Calculated properties

crystal; symmetry; case; functional; remark; result
tetragonal P4mm PbZr0.5Ti0.5O3(001) ferroelectric capacitor with Al(001) electrodes under short-circuit boundary conditions; -; 16 cation planes thick, ending in (Zr,Ti)O2 below and PbO above, ordered alloy, fcc Al strained to fit the film, abrupt single-domain model, polarized toward the top interface; PBEsol with a finer k-mesh on r²SCAN+rVV10 geometries; "the same calculation in HSE06 missed its lab check; an electrode reconstructed; carriers spilled into the film in r2SCAN+rVV10, so barriers and fields reflect a pinned band edge, not the interface"; "electron barrier (interface that the polarization points away from) -0.13 eV; electron barrier (interface that the polarization points toward) 0.68 eV; hole barrier (interface that the polarization points away from) 2.52 eV; hole barrier (interface that the polarization points toward) 1.70 eV"
vapor-phase conversion of ZrHCl3 and SiH4 into ZrH2Cl2 and SiH3Cl by exchange of ligands; -; -; transition-state theory with Eckart tunneling on PW6B95-D3(BJ)//ωB97X-D3(BJ); not checked against measurements; "log10 of the rate constant in cm³ molecule⁻¹ s⁻¹ (100 °C, high-pressure limit) -26.6; log10 of the rate constant in cm³ molecule⁻¹ s⁻¹ (200 °C, high-pressure limit) -23.7; log10 of the rate constant in cm³ molecule⁻¹ s⁻¹ (300 °C, high-pressure limit) -21.9; log10 of the rate constant in cm³ molecule⁻¹ s⁻¹ (400 °C, high-pressure limit) -20.6"
TiSi2; Cmcm; Cr migration by the interstitial mechanism, axes a < c < b; optB86b-vdW on r²SCAN geometries; not checked against measurements; "migration barrier (within the (010) plane) 3.29 eV; upper bound on the migration barrier (in all three dimensions) 3.68 eV; solution energy at the highest saddle (against bulk Cr) 5.11 eV"
substitutional silicon defect (Si_C) near the SiO2-on-SiC interface (4H polytype, (11-20) plane); -; interface 1, 2.0 Å deep in SiC (4H polytype), site with Si coordination number 4; DFT (r2SCAN); "one site in one model; shallow levels aren't counted; includes a wider rearrangement of the stack"; "stable charge with the Fermi level at the VBM of 4H-SiC 2 e; stable charge with the Fermi level at the CBM of 4H-SiC 0.00 e"
gas-phase reaction NbF5(NH3) → NbF5 + NH3; -; -; a collision-limit estimate on CCSD(T)//PBE0-D3(BJ); not checked against measurements; "log10 of an upper bound on the high-pressure rate constant in s⁻¹ (200 °C) 3.8; log10 of an upper bound on the high-pressure rate constant in s⁻¹ (300 °C) 6.1; log10 of an upper bound on the high-pressure rate constant in s⁻¹ (400 °C) 7.6"
amorphous In-Ga-Zn oxide (In:Ga:Zn = 1:3:6); -; O atom (bonded to 1 In and 3 Zn at 1.93 to 2.12 Å), defect-free, quenched sample 7; r²SCAN with semicore states; "such values missed their lab check; a learned potential made the glass"; quadrupole coupling C_Q of ¹⁷O 0.86 MHz
(OH + H)/Si(100)-(2×1) (one pair per dimer, all OH on one side of the row); -; "N atom (in a molecule with no bond to the surface; bonded to H and 2 C; accepting an H bond from O, donating an H bond to O) of intact adsorbed HNMe2, adsorbed at an areal density of 0.85/nm²"; r²SCAN on r²SCAN+rVV10 geometries; the surface is metastable, as it has a lower form; "Bader charge of N (ground state) -1.23 e; Bader charge of N (with the core hole, counting its charge) -1.21 e; adsorbate's gain of Bader electrons with the core hole (which overstates the charge transfer) 0.14"
amorphous In-Zn mixed oxide with a molar In-to-Zn ratio of 2:1; -; "Zn atom (neighbours O at 1.91, 1.93, 1.96 and 2.18 Å; nearest metal Zn at 2.93 Å), sample 5, generated by quenching, no defect introduced"; HSE06 ΔSCF on r²SCAN geometries; "not checked against measurements; a learned potential made the glass"; core-level Zn 2p binding-energy shift (relative to its element's mean in the defect-free film) -0.12 eV
the gas-phase dissociative electron attachment e⁻ + MgCp(tBu) → MgCp + tBu⁻; -; -; r²SCAN-D4//ωB97X-D3(BJ); not checked against measurements; thermochemical threshold energy at 0 K 1.98 eV
gaseous CrCp(CO)(NO)⁺; -; doublet, cation of: carbonyl(cyclopentadienyl)(nitrosyl)chromium; B2GP-PLYP-D3(BJ)//ωB97X-D3(BJ); a ground state's spin is unsure; electronic energy of the sextet relative to the doublet 0.36 eV
the reaction CH2CH* → CH2* + CH* on Al/Ru-terminated RuAl(110); -; -; harmonic transition-state theory on r²SCAN+rVV10//rev-vdW-DF2; "the same calculation in rev-vdW-DF2 missed its lab check on barriers; the slab's lower magnetic state isn't used"; "log10 of the forward rate constant in s⁻¹ (200 °C) 4.1; log10 of the forward rate constant in s⁻¹ (300 °C) 5.7; log10 of the forward rate constant in s⁻¹ (400 °C) 6.8; log10 of the backward rate constant in s⁻¹ (300 °C, per site at unit coverages) 1.1"
SiC; F-43m; Li interstitial at the Si-core Lomer dislocation, Burgers vector 1/2⟨110⟩, line along ⟨110⟩, glide plane (001), core structure: 5/7 ring, one defect per 12.3 Å of line; HSE06 on r²SCAN geometries; "not checked against measurements; the crystal between the cell's cores is strongly sheared"; "most stable charge state (at the core, Fermi level at mid-gap) 1 e; most stable charge state (in the bulk, Fermi level at mid-gap) 1 e"
reaction Al(acac)Cl* → AlCl* + acac* on Al/Cu-terminated θ-CuAl2(101); -; acac: acetylacetonate; harmonic transition-state theory on RPBE//rev-vdW-DF2; DFT didn't follow the whole path; "log10 of the forward rate constant in s⁻¹ (200 °C) 7.7; log10 of the forward rate constant in s⁻¹ (300 °C) 9.0; log10 of the forward rate constant in s⁻¹ (400 °C) 9.9; log10 of the backward rate constant in s⁻¹ (300 °C, per site at unit coverages) 7.9"
In2O3 in the amorphous phase; -; In atom (bonded to 6 O at 2.08 to 2.39 Å), sample 5, generated by quenching, no defect introduced; LAK on r²SCAN geometries; "such values missed their lab check, which had only other elements; a learned potential made the glass"; quadrupole coupling C_Q of ¹¹⁵In 103 MHz
pre-reaction complex of the gas-phase protolysis W(OH)Cl5 + H2O → W(OH)2Cl4 + HCl; -; spin-zero state; ωB97X-D3(BJ); -; "H-Cl distance (bond that the reaction forms) 2.44 Å; H-Cl Mayer bond order (bond that the reaction forms) 0.06"
P-doped SnO2 (P42/mnm, 2.08% of Sn sites substituted, 5.7×10²⁰ cm⁻³); -; periodic dopants in the neutral charge state, lattice vectors of the r2SCAN-relaxed undoped host, spin-orbit effects omitted; DFT (r2SCAN); the same calculation in HSE06 missed its lab check; calculated change in the band gap on doping (between the host-like band edges) -0.171 eV